First-principles data

compound	symmetry	system	functional	remark	result
α-cristobalite SiO2(101) with 4.9 single silanols per nm²	-	reaction O-GaEt2* + O3 → O-GaEt(CH2CH2-OOOH)* (oxidant's insertion; following O-H* + GaEt3 → O-GaEt2* + C2H6; the grafted Ga is bonded to one O and one OH of the surface), 1.63 nm² cell	HSE06-D3(BJ)//r2SCAN+rVV10	not checked against measurements	reaction energy ΔE, separated reactants → product -2.27 eV; energy of the product at the best site found, relative to the separated reactants -2.49 eV
SiC	P63mc	In on Si's site at the threading edge (a-type) dislocation, 4H polytype, Burgers vector 1/3⟨11-20⟩, line along [0001], glide plane (1-100), lowest core structure found, one defect per 10.1 Å of line	HSE06 on r2SCAN geometries	the same calculation in r2SCAN missed its lab check in Si; may not be converged with the cell's size; a better reconstructed core would probably bind less	E<sub>b</sub> to the dislocation (E<sub>b</sub> > 0 attractive), E<sub>F</sub> − E<sub>VBM</sub> = 0.97 eV 3.47 eV; E<sub>b</sub> to the dislocation (E<sub>b</sub> > 0 attractive), E<sub>F</sub> − E<sub>VBM</sub> = 1.89 eV 3.10 eV
non-crystalline InGaZnO<sub>4</sub> carrying 6.9 OH per nm² of surface	-	surface Ga atom (bonded to 3 O, and to N of the adsorbate; 0.9 Å below the adsorbate-free surface's top heavy atom) beside reacted Hf(NEtMe)4 (turned into C12H33HfN4 (with H from the slab, on Ga and O)), adsorbed at an areal density of 0.43/nm²	PBEsol ΔSCF on r2SCAN+rVV10 geometries	its lab check passed, but had no case like this; one small patch, and a learned potential made the glass; the surface is metastable, as it has a lower form; its calibration, in a metal, may not carry over; other products may be lower	Ga 2p3/2 core-level binding energy (CLBE, from the surface's pre-adsorption vacuum level, aligned to one measured peak) 1121.69 eV
amorphous In-Zn mixed oxide with a molar In-to-Zn ratio of 5:1	-	In atom (bonded to 6 O at 2.10 to 2.44 Å), quenched structure 7, no defects	r2SCAN with semicore states	such values missed their lab check, which had only other elements; a learned potential made the glass	¹¹⁵In nuclear quadrupole coupling constant (C_Q) -256 MHz
amorphous In-Ga mixed oxide with a molar In-to-Ga ratio of 1:2	-	Ga atom (neighbours O at 1.86, 1.93, 2.05 and 2.11 Å; H at 1.56 Å; nearest metal Ga at 3.02 Å; 1.56 Å from the defect) at an O vacancy holding one H (charge -1; as H on metal; the missing O was bonded to 1 In and 2 Ga; nearest metals Ga at 1.6 Å, In at 1.7 Å, Ga at 2.1 Å, Ga at 3.2 Å and Ga at 3.8 Å)	HSE06 on r2SCAN geometries	such values missed their lab check; a learned potential made the glass; metals trap two of the electrons, and in HSE06 such forms are almost never as stable as charge +1	C_Q(⁷¹Ga) -34.0 MHz; η<sub>Q</sub> 0.14
amorphous InGaZnO_x (In/Ga/Zn molar ratio 2/3/1)	-	O atom (bonded to 2 In and 1 Zn; 2.64 Å from the defect) at interstitial H (charge -1; as H on metal; nearest metals In at 1.8 Å, In at 2.1 Å, Ga at 2.7 Å, Ga at 2.8 Å and In at 3.2 Å)	r2SCAN meta-GGA	such values missed their lab check; a learned potential made the glass; the structure isn't a minimum in HSE06; usually not the lowest form at this charge; includes a lasting rearrangement of the glass	electric quadrupole coupling constant C_Q of the O-17 nucleus 4.63 MHz; η<sub>Q</sub> 0.55
amorphous ZnSnO3	-	one Ne atom	r2SCAN on r2SCAN+rVV10 geometries	not checked against measurements; a learned potential made the glass; in some cells the energy may include a settling of the glass, or a lower site may be missing, or the gas only turns or shifts at the saddle	3-cell median of the bottleneck energy on the easiest diffusion path through the glass, relative to the most stable site 1.59 eV
monoclinic zirconia	P2<sub>1</sub>/c, #14	V<sub>O</sub>–Nb<sub>Zr</sub> pair, charge +2, spin 1/2, on the O site with 3 Zr at a mean 2.09 Å, about C1 symmetry, nucleus: Zr with 7 O at 2.05 to 2.28 Å, 3.4 Å from the atom with the most spin	r2SCAN on HSE06 geometries	hardly checked against measurements for such a metal; the isotropic part is numerically unsure by about 3 MHz; the isotropic part lacks core polarization; in a test radical the isotropic part was over 25% off the all-electron value	a<sub>iso</sub>(⁹¹Zr) -12.1 MHz
amorphous Ga-Zn mixed oxide with a molar Ga-to-Zn ratio of 2:1	-	Ga atom (bonded to 3 O and 1 H; to 4 O without the defect; 1.73 Å from the defect) at an O vacancy holding one H (charge -1; as H on metal; the missing O was bonded to 2 Ga and 1 Zn; nearest metals Ga at 1.8 Å, Ga at 1.9 Å, Ga at 3.1 Å, Ga at 3.1 Å and Zn at 3.3 Å)	r2SCAN meta-GGA	such values missed their lab check; a learned potential made the glass; metals trap two of the electrons	C_Q(⁷¹Ga) -23.1 MHz; η<sub>Q</sub> 0.84
GaAl3P4	P-43m	interstitial Mo, an ordered alloy	r2SCAN with HSE06 band edges	a lower state may be missing; less sure for a partly filled d or f shell	ε(2+/+) − E<sub>v</sub> 0.58 eV; E<sub>c</sub> − ε(2+/+) 1.72 eV; ε(+/0) − E<sub>v</sub> 1.15 eV; donor ionization energy (+/0) 1.15 eV
wurtzite GaN	P63mc	interstitial B, charge +1, no free-carrier scattering, 1e20 defects/cm³, averaged over directions	PBEsol (partly with r2SCAN force constants) + T-matrix and Boltzmann transport	the same calculation in r2SCAN missed its lab check on dopants that give free carriers; the defect's scattering is probably a little low	200 K lattice thermal conductivity 161 W/m·K; 400 K lattice thermal conductivity 86.8 W/m·K; 600 K lattice thermal conductivity 61.9 W/m·K
(0001) surface of α-Al<sub>2</sub>O<sub>3</sub>, hydroxylated with 5.1 terminal and 5.1 bridging OH per nm²	-	reaction O-H* + MgCp2 → O-Mg(C5H5)* + CpH (first ligand exchange), slab area 1.37 nm² per cell	r2SCAN+rVV10	this method missed its lab check on barriers; other bonds change too	energy barrier relative to the adsorbed reactants 0.63 eV; ΔE‡ relative to separated reactants -0.90 eV; backward activation energy from the adsorbed product complex 0.94 eV